Computed values

formula  space group  measured  functional  remark  result
PtS  P4<sub>2</sub>/mmc, #131  optical gap 0.8 eV (300 K, direct)  GW (G₀W₀@PBE)  -  theoretical band gap 1.12 eV
AlMn<sub>6</sub>Ge  P4/mmm, #123  -  PBE  not the ground state  formation energy -0.04 eV per atom
Mg4LaNi  P-62m  -  PBE  -  largest spin moment on one atom 0.000 μB
MoNb  Pm-3m, #221  -  PBE  -  theoretical band gap 0.00 eV